monoclinic HfO₂, Rh_Hf center, net spin moment: 1 μB for charge -4, 0 μB for charge -5 by DD-r²SCAN (remark: one charge is never the lowest (negative U); such values missed their lab check) -> vertical optical transition energy for electron ionization at q = -5 2.04 eV
surface reaction MoO(NH₂)Cl₂(ads) + H(ads) → MoO(NH₂)Cl(ads) + HCl(ads) on Mo/N-terminated β-Mo₂N(001) by rev-vdW-DF2 (remark: this method missed its lab check; the program warned about an electronic state; only an estimate, as no saddle converged) -> transition-state energy relative to the separately adsorbed reactants 2.64 eV
one added water molecule (whole or as two hydroxyls) in amorphous InGaZnO4 (cooled at 270 K/ps), mean over sites beside voids by DFT-r2SCAN (remark: a learned potential made the glass; not checked against measurements, and a related check on crystals missed) -> energy of two hydroxyls relative to the intact molecule -0.65 eV
amorphous multicomponent oxide with In, Ga and Zn cations in a mole ratio of 1:1:2, Ga atom (neighbours O at 1.83, 1.83 and 1.85 Å; nearest metal Zn at 2.88 Å; 1.82 Å from the defect) with the most spin in its sphere at an O vacancy (charge +1; the missing O was bonded to 1 In and 2 Ga; nearest metals Ga at 1.8 Å, Ga at 1.8 Å, In at 2.3 Å, Zn at 3.1 Å and Ga at 3.4 Å) by LAK on r²SCAN geometries (remark: a learned potential made the glass; this form is never the stable one in HSE06) -> integrated s spin density within the atom's PAW sphere 0.045 electrons, l = 1 projected spin population in the atom's PAW augmentation sphere 0.065 electrons, local d spin magnetization in the PAW sphere 0.012 electrons
2×1-reconstructed Si(100) with NH₂ and H sharing each dimer and no alternation of the NH₂ side along the row, reaction N-H* + SiMe3(NMe2) → N-SiMe3* + HNMe2 (first ligand exchange), 1.18 nm² supercell by r²SCAN+rVV10 -> Si-N internuclear distance across the new bond in the optimized product structure 1.73 Å
SiH₂ adsorbed on hydroxylated α-quartz SiO₂(0001) with 9.7 geminal OH groups per nm², 0.70 intact molecules per nm² by ωB97M-V//r²SCAN+rVV10 (remark: the same calculation in r2SCAN+rVV10 missed its lab check) -> E_ads (negative for stable adsorption) -0.91 eV
D022 Al3Ta in I4/mmm, r2SCAN structure by r²SCAN + Boltzmann transport with a constant mean free path (remark: this method missed its lab check; the mean Hall coefficient's sign depends on the scattering that is assumed; the bands' parts of the mean Hall coefficient nearly cancel, so unequal scattering could change even its sign) -> ordinary RH (B ∥ a, B → 0, 295 K) -8.92 ×10⁻¹⁰ m³/C, ordinary Hall coefficient R0 in the low-field limit (T = 295 K, H ∥ c, negative for electrons) 43.2 ×10⁻¹⁰ m³/C, ordinary RH at 295 K (low-field limit, directional average, negative if electron-like) 8.46 ×10⁻¹⁰ m³/C
surface reaction C₂H₅_ads → CH₃CH_ads + H_ads on CoAl(110), Al/Co termination by r²SCAN+rVV10//rev-vdW-DF2 (remark: not checked against measurements; the slab's lower magnetic state isn't used) -> reaction energy with each species adsorbed separately -0.55 eV
CH₂CCH₂* + O* → CH₂CCH* + OH* step on the (101̄1) surface of Ru by r²SCAN+rVV10//rev-vdW-DF2 (remark: the same calculation in rev-vdW-DF2 missed its lab check) -> transition-state energy relative to the separately adsorbed reactants 1.27 eV
PH3 adsorbed on bare θ-TaN(0001), ending in Ta, coverage 1.12 per nm², intact by r²SCAN+rVV10 (remark: partly dissociated, with a bond stretched by over 18%; the surface is metastable, as it has a lower form; at best metastable, as a reacted form is lower in r2SCAN+rVV10) -> slab deformation energy 0.11 eV, deformation energy of the adsorbate 1.62 eV, interaction energy between the deformed adsorbate and the deformed surface -4.58 eV, dispersion component of the adsorption energy from the nonlocal correlation functional -0.27 eV, ZPE change on adsorption -0.03 eV, maximum harmonic frequency of the adsorbate 2403 cm-1
alpha-Al₂O₃ in No. 167, Cuᵢ–N_O complex, ground-state structure at each charge state q by DFT-HSE06 (remark: not checked against measurements) -> defect relaxation volume in charge state +2 at EF = E_VBM 13.1 Å3, relaxation volume in charge state +2 with the Fermi level at the conduction band minimum 29.6 Å3
rutile TiO2 with 1 Sc for Ti and 1 interstitial H in 8 formula units, lowest arrangement found, stress-free, space group P1, the ideal rutile cell's axes a ≤ b by DFT-PBEsol (remark: not checked against measurements; undoped rutile TiO2 comes out much too soft; includes local shifts around the defects) -> mean polar off-centring of titanium along the a axis 0.061 Å, average polar displacement of Ti along b 0.013 Å, polar displacement parallel to c averaged over titanium sites 0.002 Å, P_ion (formal charges) 10.6 μC/cm²
Si-terminated C49 TiSi2(110) with a flat, clean surface, cut with its top layer 0.50 Å above the next (Ti) layer, primitive surface cell by DFT-r2SCAN -> percentage change in the first interlayer spacing on relaxation 11.3 %
anti-aligned CdBr₂-on-InSe bilayer in the AbbA CbA registry, stacking notation starts at the bottom, capitals mark anions, common in-plane lattice imposed on the layers by optB86b-vdW (remark: not checked against measurements) -> electrostatic potential jump from the vacuum below to the vacuum above 75.3 mV, frequency of the shearing vibration between rigid layers 13.6 cm-1, LB mode frequency (rigid-layer approximation) 24.1 cm-1
clean (1̄11)-oriented monoclinic ZrO₂ surface, C atom (bonded to 3 C and Ru; one of 2 alike) of intact adsorbed Ru(EtCp)2, coverage = 0.75/nm2 by PBEsol ΔSCF on r²SCAN+rVV10 geometries (remark: not checked against measurements) -> core-level C 1s binding-energy shift (relative to C bonded to 3 C and Ru in gaseous Ru(EtCp)2) 0.10 eV
CH₃C* → CH₂C* + H* on Co(0001) by r²SCAN+rVV10//rev-vdW-DF2 (remark: not checked against measurements) -> reaction energy with each species adsorbed separately 0.04 eV
TiN(100)-supported Ag_3 cluster (bare support), lowest-energy 3D or upright configuration by r²SCAN+rVV10 -> shortest Ag-Ag bond length in the cluster 2.61 Å, shortest distance to a surface N atom 2.25 Å, net Bader charge of the cluster -0.21 e, net Hirshfeld spin moment of the cluster 0.0 Bohr magnetons, binding energy of the cluster to the surface, relative to the free cluster in the same frozen geometry (positive if bound) 2.48 eV
4H-SiC, Cᵢ–Cᵢ complex, 4H polytype, charge +2, Cs symmetry, local vibrational mode: the highest of 4, shared by the defect's C and C by PBEsol at r²SCAN's lattice -> ω_harm 1800 cm-1
gaseous Zn(C19H27N2)(Me) (C19H27N2 has SMILES c1ccc([N-]C2CCCCC2)c(=NC2CCCCC2)cc1), from the crystal with space group P-1, 4 formula units per primitive cell by rev-vdW-DF2 -> μ 1.07 D, average zinc–nitrogen bond length 1.983 Å, average zinc–carbon bond length 1.945 Å
aqueous C3H8NO2S⁺, singlet, protonated at amine N, carboxyl O and thiol S; ligand, in any protonation state: L-cysteinate by B3LYP-D4/C-PCM with no outer waters -> maximum harmonic vibrational wavenumber 3685 cm-1
tungsten-containing [11̄0] symmetric tilt boundary Σ11(332) in bcc molybdenum, 1.07 solute atoms/nm² by DFT-PBEsol (remark: the same calculation in r2SCAN missed its lab check; the solute's site lies off the boundary plane) -> strongest-binding-site segregation energy, relative to the most stable site in bulk Mo (negative if bound) 0.01 eV
isolated neutral Ne–Ne diatomic system, lowest state found, referenced to the free atoms by scalar-relativistic LDA (remark: the same calculation in r2SCAN missed its lab check on noble gases' repulsion below 80 eV) -> interatomic potential at 0.1 Å 7640.4 eV, interatomic potential at 0.125 Å 5358.7 eV, interatomic potential at 0.15 Å 3953.1 eV, interatomic potential at 0.2 Å 2389.0 eV, interatomic potential at 0.25 Å 1564.1 eV, interatomic potential at 0.3 Å 1056.3 eV
Li adatom on free-standing O-doped 1H-WS₂ monolayer (one upper-face S replaced by O), initial adsorption site, atom arriving from below by r²SCAN+rVV10 (remark: the spin state depends on the k-mesh) -> Hirshfeld spin moment of Li 0.00 Bohr magnetons, total spin moment M_tot 1 Bohr magnetons
one Kr atom on free-standing pristine hexagonal bilayer SiO2, in its well within the opening by r²SCAN+rVV10 -> perpendicular distance to the sheet mid-plane 0.00 Å, net Bader charge of krypton 0.01 e, nearest-neighbour Kr(guest)–O(sheet) separation 3.12 Å, nearest-neighbour Kr(guest)–Si(sheet) separation 3.45 Å, pore widening, taken as the average in-plane shift of the nearest atoms away from the guest 0.03 Å, maximum displacement magnitude u_max among sheet atoms 0.08 Å
O_i in a-In-Zn-O (In:Zn = 1:1), at a site where it rests at charge 0 as a peroxide ion, with O bonded to Zn at 2.01 Å, Zn at 2.09 Å, In at 2.22 Å, and O bonded to In at 2.15 Å, In at 2.46 Å by DFT-HSE06 (remark: a learned potential made the glass; not checked against measurements, and a related check on crystals missed; the RPA puts such levels lower in energy; one site in one model) -> (0/2−) defect level below the bottom of the conduction band 0.79 eV
Os2Al3 in I4/mmm, Al on Os's site paired with one Os vacancy by PBEsol + transition-state theory with r²SCAN vibrations (remark: the same calculation in r2SCAN missed its lab check on diffusion in compounds; uses lower magnetic states in which it wasn't relaxed) -> log10 of the basal-plane defect diffusion coefficient in cm²/s at 300 °C -23.4
single Ir atom on freestanding pristine monolayer 1H-MoS₂ by HSE06+rVV10 on r²SCAN+rVV10 geometries (remark: not checked against measurements) -> permeation barrier across the sheet, referenced to the landing site 2.74 eV
HfZrO₄ in No. 7, Hᵢ–Sc_Hf complex, polar orthorhombic phase, Hf and Zr in alternate (001) planes, charge 0, C1 symmetry, local vibrational mode: the 2nd highest of 3, a bend or wag of H across its bond to O by DFT-r2SCAN -> ω_harm 891 cm-1, harmonic frequency ω with an O atom 0.97 Å away from the defect's H labeled as ¹⁸O instead of ¹⁶O 889 cm-1
elementary step HI* + O* → OH* + I* on NiSi(111) with mixed Ni/Si termination by optB88-vdW//rev-vdW-DF2 (remark: not checked against measurements) -> reaction energy with each species adsorbed separately -1.36 eV
Ni at the fcc Ag Σ5 (210)[001] symmetric tilt GB, 0.75 nm² per solute atom by DFT-r2SCAN (remark: not checked against measurements) -> free-surface segregation energy, ΔE_seg^FS, relative to substitutional solute in bulk Ag, with the solute where cleavage leaves it (negative = segregation favored) 0.36 eV
bare RuAl(110), surface Ru atom (bonded to 6 Al and 4 Ru, and to N of the adsorbate; level with the adsorbate-free surface's top heavy atom; one of 2 alike) beside intact adsorbed NH, coverage 1.00 per nm² by r²SCAN+rVV10 -> shortest Ru–Al bond 2.53 Å, maximum Ru–Al bond length 2.75 Å, lower end of the Ru–Ru bond-length range 2.93 Å, longest Ru–Ru bond length 3.01 Å, r(Ru_surf–N_ads) 2.02 Å
GaN(101̄0) slab with each top Ga terminated by a single NH₂ and each top N by a single H, surface N atom (bonded to H and Ga, and to Hf of the adsorbate; accepting an H bond from N, donating an H bond to N; level with the adsorbate-free surface's top heavy atom) beside the adsorbed product of the step N-H* + HfCl4 → N-HfCl3* + HCl, coverage = 1.01/nm2 by r²SCAN+rVV10 (remark: the product may have lower forms) -> interatomic distance between bonded N and H atoms 1.03 Å, interatomic distance between bonded N and Ga atoms 1.89 Å, r(N_surf–Hf_ads) 1.94 Å, H···acceptor distance of the hydrogen bond accepted from N 2.30 Å, H···N hydrogen-bond length (as donor) 2.06 Å